1. α-cristobalite SiO2(101) surface with 4.9 single silanol groups per nm², Al atom (in CH5AlN; bonded to N and C, and to 2 O of the surface) of the adsorbed product of the step O-AlMe2* + NH3 → O-AlMe(NH2)* + CH4 (earlier: AlMe3 monomer binds at O-H and loses Me as CH4), adsorption density 0.61 nm⁻²: HSE06 ΔSCF on r2SCAN+rVV10 geometries (remark: not checked against measurements; the product may have lower forms) Al 2p3/2 binding energy shift relative to Al bonded to 3 C in gas-phase trimethylaluminum 0.15 eV
2. clean α-Al2O3(0001) surface, surface Al atom (bonded to 3 O, and to N of the adsorbate; 0.3 Å above the adsorbate-free surface's top heavy atom) beside intact adsorbed SiH2(NEt2)2, adsorption density 0.73 nm⁻²: HSE06 ΔSCF on r2SCAN+rVV10 geometries (remark: its lab check passed, but had no case like this; partly dissociated, with a bond stretched by over 18%) Al 2p3/2 CLS relative to the substrate component -0.84 eV
3. clean AlN(10-10) slab, Al atom (in AlCl2; bonded to 2 Cl, and to 2 N and Al of the surface) of reacted AlCl3 (split into AlCl2 (on Al and N) and Cl (on Al)), adsorption density 1.08 nm⁻²: HSE06 ΔSCF on r2SCAN+rVV10 geometries (remark: its lab check passed, but had no case like this; other products may be lower) Al 2p3/2 CLS relative to the substrate component 2.40 eV
4. clean NiAl(110) slab, surface Al atom (bonded to 8 Ni and 5 Al, and to N of the adsorbate; 2.0 Å below the adsorbate-free surface's top heavy atom) beside reacted NF3 (split into N (on Al and Ni) and 3 × F (on Al)), adsorption density 1.08 nm⁻²: RPBE ΔSCF on r2SCAN+rVV10 geometries (remark: its lab check passed, but had no case like this; other products may be lower) Al 2p3/2 CLS relative to the substrate component 0.34 eV
5. bare Cu(111), Al atom (in C4H13AlN; bonded to 2 H and N, and to 3 Cu of the surface) of reacted AlH3(NEtMe2) (split into C4H13AlN (on Cu) and H (on Cu)), coverage 1.14 per nm²: r2SCAN ΔSCF on r2SCAN+rVV10 geometries (remark: not checked against measurements; other products may be lower) core-level Al 2p3/2 binding-energy shift (relative to Al bonded to 3 H and N in gaseous AlH3(NEtMe2), after adding the adsorbate-free surface's work function) -0.56 eV, initial-state part of the Al 2p3/2 shift (relative to Al bonded to 3 H and N in gaseous AlH3(NEtMe2), after adding the adsorbate-free surface's work function) 2.52 eV, final-state (screening) part of the Al 2p3/2 shift (relative to Al bonded to 3 H and N in gaseous AlH3(NEtMe2), after adding the adsorbate-free surface's work function) -3.08 eV
6. bare RuAl(110), surface Al atom (bonded to 6 Ru and 3 Al, and to Cl of the adsorbate; level with the adsorbate-free surface's top heavy atom) beside reacted HCl (split into Cl (on Al and Ru) and H (on Ru)), coverage 1.00 per nm²: r2SCAN ΔSCF on r2SCAN+rVV10 geometries (remark: its lab check passed, but had no case like this; other products may be lower) Al 2p3/2 CLS relative to the substrate component 0.67 eV, initial-state term of ΔEB(Al 2p3/2) relative to the substrate line 0.81 eV, relaxation contribution to the Al 2p3/2 chemical shift with respect to the substrate peak -0.14 eV
7. bare amorphous InGaZnO4, Al atom (bonded to 3 Cl, and to 2 O of the surface) of intact adsorbed AlCl3, coverage 0.86 per nm²: r2SCAN ΔSCF on r2SCAN+rVV10 geometries (remark: not checked against measurements; one small patch, and a learned potential made the glass) Al 2p3/2 BE shift from Al with 3 bonded Cl neighbors in AlCl3 vapor -1.90 eV, initial-state component of the Al 2p3/2 binding energy shift with respect to Al coordinated by 3 Cl atoms in gaseous AlCl3 -0.55 eV, final-state contribution to the Al 2p3/2 core-level shift relative to Al bonded to 3 Cl in gas-phase AlCl3 -1.35 eV
8. hydroxylated monoclinic HfO2(-111), with 2.3 terminal OH and 2.3 bridging OH per nm², Al atom (bonded to 3 C, and to 2 O of the surface) of intact adsorbed AlMe3, coverage 0.76 per nm²: HSE06 ΔSCF on r2SCAN+rVV10 geometries (remark: not checked against measurements) Al 2p3/2 binding energy shift relative to Al bonded to 3 C in gas-phase trimethylaluminum -1.08 eV